According to transition-state theory on r²SCAN+rVV10, the reaction Si(OH)(OtBu)3 → Si(OtBu)3* + OH* (Si(OH)(OtBu)3 = tris(tert-butoxy)(hydroxy)silane) on bare W(110) slab (1.13 nm² cell, gas at 10 Pa) (remark: this method missed its lab check on sticking probabilities; crowded by its periodic images; the adsorbed molecule has a nearly broken bond; the product can fall back, so it assumes a further step that takes 1 s; the saddle may be that of another motion) has a log10(net TOF / s⁻¹) at 150 °C, without competing reactions of 4.2, a log10(net TOF / s⁻¹) at 250 °C, without competing reactions of 4.1, a log10(net TOF / s⁻¹) at 350 °C, without competing reactions of 4.0 and a log10(net TOF / s⁻¹) at 450 °C, without competing reactions of 2.0.
According to transition-state theory on rev-vdW-DF2//r²SCAN+rVV10, the reaction O-H* + SiH3(NSi2H6) → O-SiH2(NSi2H6)* + H2 on methylated a-SiO2 slab modeling SiOCH, bearing 2.8 Si-CH3 groups and 1.4 OH groups per nm² (1.45 nm² cell, gas at 10 Pa) (remark: this method missed its lab check on sticking probabilities; one patch of a glass that a learned potential made; the slab may have a lower form; with estimated vibrations) has a log10(net TOF / s⁻¹) at 150 °C, without competing reactions of -11.2, a log10(net TOF / s⁻¹) at 250 °C, without competing reactions of -9.4, a log10(net TOF / s⁻¹) at 350 °C, without competing reactions of -8.0 and a log10(net TOF / s⁻¹) at 450 °C, without competing reactions of -7.1.
According to transition-state theory on ωB97M-V//r²SCAN+rVV10, the reaction Ru(tmm)(CO)3 → Ru(tmm)(CO)2* + CO (Ru(tmm)(CO)3 = tricarbonyl(trimethylenemethane)ruthenium) at a full inhibitor layer of benzoic acid (bound by PhCOOH + NH2* → C7H5O2* + NH3; 4.3 per nm²) on a-Si3N4 with an areal density of 4.3 per nm² for NH2 and 4.3 per nm² for NH (1.16 nm² cell, gas at 10 Pa) (remark: not checked against measurements; from a constrained structure, not a true saddle; its edge-sharing tetrahedra may be unusually reactive; one patch of a glass that a learned potential made; the final products' energy is unknown; the slab has a lower form; with estimated vibrations) has a log10(net TOF / s⁻¹) at 150 °C, without competing reactions of -55.2, a log10(net TOF / s⁻¹) at 250 °C, without competing reactions of -44.7 and a log10(net TOF / s⁻¹) at 350 °C, without competing reactions of -37.5.
According to transition-state theory on ωB97M-V//r²SCAN+rVV10, the reaction AlMe3 → AlMe2* + Me* (AlMe3 = trimethylaluminium) at a full inhibitor layer of aniline (bound by aniline + OH* → C6H6N* + H2O; 4.5 per nm²) on a-Al2O3 slab with 7.2 surface OH per nm² (1.11 nm² cell, gas at 10 Pa) (remark: not checked against measurements; from a constrained structure, not a true saddle; in the adsorbed product the ligand only bridges to the surface; one patch of a glass that a learned potential made; the product can fall back, so it assumes a further step that takes 1 s; the slab has a lower form; with estimated vibrations) has a log10(net TOF / s⁻¹) at 150 °C, without competing reactions of -29.6, a log10(net TOF / s⁻¹) at 250 °C, without competing reactions of -26.9 and a log10(net TOF / s⁻¹) at 350 °C, without competing reactions of -25.1.
According to transition-state theory on optB88-vdW//r²SCAN+rVV10, the reaction O-H* + HfCl4 → O-HfCl3* + HCl at a full inhibitor layer of CF3COOH (bound by CF3COOH + OH* → C2O2F3* + H2O; 4.2 per nm²), less one molecule per cell, on a-HfO2 slab with 6.7 surface OH per nm² (1.19 nm² cell, gas at 10 Pa) (remark: not checked against measurements; from a constrained structure, not a true saddle; one patch of a glass that a learned potential made; the products lie above the transition state; with estimated vibrations) has a log10(net TOF / s⁻¹) at 150 °C, without competing reactions of -1.6, a log10(net TOF / s⁻¹) at 250 °C, without competing reactions of -0.9 and a log10(net TOF / s⁻¹) at 350 °C, without competing reactions of -0.5.
At the transition-state theory on optB88-vdW//r²SCAN+rVV10 level, the reaction Mo(CO)6 → Mo(CO)5* + CO* at a full inhibitor layer of butylamine (bound by BuNH2 → C4H10N* + ½ H2; 5.9 per nm²) on bare Mo(110) slab (1.54 nm² cell, gas at 10 Pa) (remark: not checked against measurements; from a constrained structure, not a true saddle; the final products' energy is unknown; the inhibitors move aside, over an unknown barrier; the top may be a constrained point on the way into the layer; with estimated vibrations) shows a log10(net TOF / s⁻¹) at 150 °C, without competing reactions of -41.5, a log10(net TOF / s⁻¹) at 250 °C, without competing reactions of -34.2 and a log10(net TOF / s⁻¹) at 350 °C, without competing reactions of -29.2.
At the transition-state theory on optB88-vdW//r²SCAN+rVV10 level, the reaction MoO2Br2 → MoO2Br* + Br* (opening one of the surface's Si-Si bonds) on silicon (100) surface, 2×1 dimer reconstruction, with one hydrogen atom on each dimer atom (1.18 nm² cell, gas at 10 Pa) (remark: r2SCAN+rVV10 missed its lab check on sticking probabilities; a lower path may exist; the product can fall back, so it assumes a further step that takes 1 s; with estimated vibrations) shows a log10(net TOF / s⁻¹) at 150 °C, without competing reactions of -16.3, a log10(net TOF / s⁻¹) at 250 °C, without competing reactions of -15.1, a log10(net TOF / s⁻¹) at 350 °C, without competing reactions of -14.9 and a log10(net TOF / s⁻¹) at 450 °C, without competing reactions of -14.7.
At the transition-state theory on rev-vdW-DF2//r²SCAN+rVV10 level, the reaction [C2H5O]* + MoCl5 → Cl* + [C2H5O]MoCl4* at a full inhibitor layer of ethanol (bound by EtOH → C2H5O* + ½ H2; 4.7 per nm²) on bare Cu(111) slab (1.48 nm² cell, gas at 10 Pa) (remark: not checked against measurements; no saddle was found; the product can fall back, so it assumes a further step that takes 1 s; the products lie above the transition state; with estimated vibrations) shows a log10(net TOF / s⁻¹) at 250 °C, without competing reactions of 3.8, a log10(net TOF / s⁻¹) at 400 °C, without competing reactions of 3.2 and a log10(net TOF / s⁻¹) at 550 °C, without competing reactions of 1.5.
According to transition-state theory on HSE06-D3(BJ)//r²SCAN+rVV10, the reaction O-H* + HfCl4 → O-HfCl3* + HCl at a full inhibitor layer of aniline (bound by aniline + OH* → C6H6N* + H2O; 2.3 per nm²), less one molecule per cell, on hydroxylated monoclinic ZrO2(-111), with 4.5 bridging OH per nm² (1.33 nm² cell, gas at 10 Pa) (remark: not checked against measurements; from a constrained structure, not a true saddle; the separated products may be too high; the true top may be higher; with estimated vibrations) has a log10(net TOF / s⁻¹) at 150 °C, without competing reactions of 1.3, a log10(net TOF / s⁻¹) at 250 °C, without competing reactions of 3.4 and a log10(net TOF / s⁻¹) at 350 °C, without competing reactions of 4.0.
According to transition-state theory on rev-vdW-DF2//r²SCAN+rVV10, the reaction Hf(OtBu)4 → Hf(OtBu)3* + OtBu* (Hf(OtBu)4 = tetrakis(tert-butoxo)hafnium) at a full inhibitor layer of butanal (bound by butanal → C4H7O* + ½ H2; 3.8 per nm²), less one molecule per cell, on bare Ru(0001) (1.57 nm² cell, gas at 10 Pa) (remark: not checked against measurements; an unconfirmed saddle; the inhibitors move aside, over an unknown barrier; the product can fall back, so it assumes a further step that takes 1 s; with estimated vibrations) has a log10(net TOF / s⁻¹) at 150 °C, without competing reactions of -23.2, a log10(net TOF / s⁻¹) at 250 °C, without competing reactions of -19.8 and a log10(net TOF / s⁻¹) at 350 °C, without competing reactions of -17.7.
According to transition-state theory on r²SCAN+rVV10, the reaction O-[C4H12NSi]* + MoO2Cl2 → O-MoO2Cl* + [C4H12NSi]Cl at a full inhibitor layer of bis(dimethylamino)dimethylsilane (bound by SiMe2(NMe2)2 + H* → SiC4H12N* + C2H7N; 3.1 per nm²), less one molecule per cell, on a-Ta2O5 slab with 4.7 surface OH per nm² (1.27 nm² cell, gas at 10 Pa) (remark: not checked against measurements; one patch of a glass that a learned potential made; the slab has a lower form; with estimated vibrations) has a log10(net TOF / s⁻¹) at 250 °C, without competing reactions of -10.0, a log10(net TOF / s⁻¹) at 400 °C, without competing reactions of -8.0 and a log10(net TOF / s⁻¹) at 550 °C, without competing reactions of -6.6.
At the transition-state theory on r²SCAN+rVV10 level, the reaction MoO2Cl2 → MoO2Cl* + Cl* on OH-terminated wurtzite ZnO(0001) with a bridging hydroxyl density of 5.6 nm⁻² (1.08 nm² cell, gas at 10 Pa) (remark: this method missed its lab check on sticking probabilities; a higher saddle may lie on the way; a lower path may exist; includes a rearrangement of the surface; other bonds change too; the polar slab has an unscreened field; the product can fall back, so it assumes a further step that takes 1 s) shows a log10(net TOF / s⁻¹) at 150 °C, without competing reactions of 0.5, a log10(net TOF / s⁻¹) at 250 °C, without competing reactions of 0.5, a log10(net TOF / s⁻¹) at 350 °C, without competing reactions of 0.5 and a log10(net TOF / s⁻¹) at 450 °C, without competing reactions of 0.5.
At the transition-state theory on optB88-vdW//r²SCAN+rVV10 level, the reaction MoCl5 → MoCl4* + Cl* at a full inhibitor layer of (dimethylamino)trimethylsilane (bound by SiMe3(NMe2) + H* → SiC3H9* + C2H7N; 2.7 per nm²) on model native oxide of W: a-WO3, 4.1 OH nm⁻² (1.46 nm² cell, gas at 10 Pa) (remark: not checked against measurements; a higher saddle may lie on the way; a surface atom is drawn up, over an unknown barrier; an unconfirmed saddle; one patch of a glass that a learned potential made; the product can fall back, so it assumes a further step that takes 1 s; with estimated vibrations) shows a log10(net TOF / s⁻¹) at 250 °C, without competing reactions of -10.3, a log10(net TOF / s⁻¹) at 400 °C, without competing reactions of -11.0 and a log10(net TOF / s⁻¹) at 550 °C, without competing reactions of -11.4.
At the transition-state theory on rev-vdW-DF2//r²SCAN+rVV10 level, the reaction [C5H4N]* + Ru(EtCp)(dmpd) → dmpd* + [C5H4N]Ru(EtCp)* (Ru(EtCp)(dmpd) = (2,4-dimethylpentadienyl)(ethylcyclopentadienyl)ruthenium) at a full inhibitor layer of pyridine (bound by pyridine → C5H4N* + ½ H2; 4.5 per nm²) on clean TiN(100) (1.78 nm² cell, gas at 10 Pa) (remark: not checked against measurements; from a constrained structure, not a true saddle; the final products' energy is unknown; with estimated vibrations) shows a log10(net TOF / s⁻¹) at 150 °C, without competing reactions of -84.8, a log10(net TOF / s⁻¹) at 250 °C, without competing reactions of -68.9 and a log10(net TOF / s⁻¹) at 350 °C, without competing reactions of -58.1.
According to transition-state theory on HSE06-D3(BJ)//r²SCAN+rVV10, the reaction SiH4 → SiH3* + H* on bare Si0.5Ge0.5(100), with buckled dimers (p(2×2)) (1.22 nm² cell, gas at 10 Pa) (remark: r2SCAN+rVV10 missed its lab check on sticking probabilities; a lower path may exist; one random arrangement of the alloy) has a log10(net TOF / s⁻¹) at 150 °C, without competing reactions of 2.1, a log10(net TOF / s⁻¹) at 250 °C, without competing reactions of 2.0, a log10(net TOF / s⁻¹) at 350 °C, without competing reactions of 2.0 and a log10(net TOF / s⁻¹) at 450 °C, without competing reactions of 1.9.
At the transition-state theory on optB88-vdW//r²SCAN+rVV10 level, the reaction Hf(OiPr)4 → Hf(OiPr)3* + OiPr* (with further changes of bonds; Hf(OiPr)4 = tetraisopropoxohafnium) on clean C54-TiSi2(001) (1.57 nm² cell, gas at 10 Pa) (remark: r2SCAN+rVV10 missed its lab check on sticking probabilities; a higher saddle may lie on the way; a lower path may exist; includes a rearrangement of the surface; other bonds change too; the product can fall back, so it assumes a further step that takes 1 s; the slab has a lower form) shows a log10(net TOF / s⁻¹) at 150 °C, without competing reactions of -1.7, a log10(net TOF / s⁻¹) at 250 °C, without competing reactions of -1.2, a log10(net TOF / s⁻¹) at 350 °C, without competing reactions of -0.9 and a log10(net TOF / s⁻¹) at 450 °C, without competing reactions of -0.7.